compound  space group  case  functional  result
orthorhombic Bi1 Mo1 Ti1  Cmcm  -  r2SCAN+rVV10  energy per unit area required to peel a layer from the bulk 30.0 meV/Å^2; E_exf 55 meV per atom; exfoliation energy from a more stable stacking 34.5 meV/Å^2; monolayer density of states at the Fermi level 0.87 per eV per atom; monolayer work function 4.01 eV
orthorhombic As1 P1 Sn1 Zn1  I2_12_12_1  O-on-P substitution (O_P), under the most favorable growth conditions for the defect  r2SCAN with HSE06 band edges  E_f(q = +1, EF = E_VBM) 1.45 eV; E_f(q = 0, EF = E_VBM) 2.30 eV; E_f(q = -1, EF = E_VBM) 2.78 eV; E_f(q = -2, EF = E_VBM) 4.27 eV; E_f(q = -3, EF = E_VBM) 5.92 eV
orthorhombic Ba1 N2 Si1  Cmce  N vacancy defect (v_N), site (0, 0.1, 0.42), multiplicity 8, Wyckoff letter f  r2SCAN with HSE06 band edges  triple donor level (3+/2+) above Ev 0.22 eV; triple donor level (3+/2+) below Ec 3.90 eV; double donor level (2+/+) above Ev 0.63 eV; double donor level (2+/+) below Ec 3.49 eV; donor level (+/0) above Ev 2.99 eV; donor level (+/0) below Ec 1.13 eV
monoclinic N3 W1 Y1  C2/c  H interstitial defect (H_i), under the most favorable growth conditions for the defect  r2SCAN with HSE06 band edges  E_f(q = +1, EF = E_VBM) -1.25 eV; E_f(q = 0, EF = E_VBM) 1.42 eV; E_f(q = -1, EF = E_VBM) 4.42 eV